Calculated properties

[r²SCAN+rVV10] α-cristobalite SiO2(101) with a single-silanol density of 4.9 nm⁻², band of the torsion of OH bonded to Hf (one mode per cell) at the reacting site after the step Hf-O-H* + HfCl4 → Hf-O-HfCl3* + HCl (earlier: HfCl4 binds at O-H and loses Cl as HCl, then H2O replaces the grafted group's Cl with OH, releasing HCl (three times)), cell area 1.6 nm² (remark: such values missed their lab check in r2SCAN+rVV10; the product may have lower forms; less sure, as it couples to atoms that were held): harmonic wavenumber = 350 cm-1
[rev-vdW-DF2] SiBrCH3 adsorbed on Si-terminated TiSi(210) (axes b < c < a): shortest bond from adsorbate Si to surface Si = 2.45 Å, shortest bond from adsorbate Si to surface Ti = 2.47 Å, shortest bond from adsorbate Br to surface Ti = 2.65 Å, C-H bond length within the adsorbate = 1.10 Å, C-Si bond length within the adsorbate = 1.89 Å, Si-Br bond length within the adsorbate = 2.47 Å
[r²SCAN] InGaZnO4 (amorphous, low density, 4.75 g/cm³), In atom (bonded to 5 O; to 6 O without the defect; 2.50 Å from the defect) at an O vacancy (charge 0; the missing O was bonded to 2 In and 1 Zn; nearest metals In at 1.8 Å, Zn at 2.2 Å, In at 2.5 Å, Ga at 3.3 Å and In at 3.6 Å) (remark: not checked against measurements; a learned potential made the glass; includes a lasting rearrangement of the glass; with the core hole its sign may differ): initial-state In 1s binding-energy shift (relative to its element's mean in the defect-free film) = 0.54 eV, initial-state In 1s binding-energy shift (relative to the same atom without the defect) = 0.74 eV
[r²SCAN] amorphous In-Ga-Zn oxide (In:Ga:Zn = 1:1:4), In atom (bonded to 6 O; to 5 O without the defect; 1.85 Å from the defect) at an O vacancy (charge +2; the missing O was bonded to 2 In, 1 Ga and 1 Zn; nearest metals In at 1.9 Å, Zn at 2.0 Å, Ga at 2.4 Å, In at 2.6 Å and Zn at 3.2 Å) (remark: such values missed their lab check, which had only other elements; a learned potential made the glass): quadrupole coupling C_Q of ¹¹⁵In = 209 MHz, field-gradient asymmetry η = 0.58
[a collision-limit estimate on PBE0-D3(BJ)] gas-phase reaction Si(nBu)(OMe)3 → Si(OMe)3 + nBu (remark: not checked against measurements): log10 of an upper bound on the high-pressure rate constant in s⁻¹ (200 °C) = -20.8, log10 of an upper bound on the high-pressure rate constant in s⁻¹ (300 °C) = -13.5, log10 of an upper bound on the high-pressure rate constant in s⁻¹ (400 °C) = -8.5
[r²SCAN+rVV10] antipolar orthorhombic (Pbca) HfO2 with Zr on 25% of the cation sites, with the dopants filling adjacent cation planes in turn, normal to the polar phase's a axis, unstrained Hf24Zr8O64 supercell: volume per cation site = 33.06 Å³
[HSE06 on r²SCAN+rVV10 geometries] HfO2:Ba (Pca2₁, 3.12% cation-site substitution, 1.56% of O sites vacant for charge balance), epitaxial constraint: polar phase (001), biaxial strain -2%, orientation of lowest energy for this phase, 1 SQS, Hf31BaO63 (remark: not checked against measurements): highest filled level relative to the polar Pca21 film's (aligned at the anions) = -0.08 eV, lowest empty level relative to the polar Pca21 film's (aligned at the anions) = -0.10 eV
[LAK on r²SCAN geometries] amorphous mixed oxide of indium, gallium and zinc in the atomic proportions 1:2:1, O atom (bonded to 1 In and 2 Ga; 2.65 Å from the defect) at an O vacancy (charge +2; the missing O was bonded to 2 In and 1 Ga; nearest metals In at 2.4 Å, Ga at 2.6 Å, Ga at 2.8 Å, In at 3.0 Å and Ga at 3.2 Å) (remark: such values missed their lab check; a learned potential made the glass): quadrupole coupling C_Q of ¹⁷O = 4.03 MHz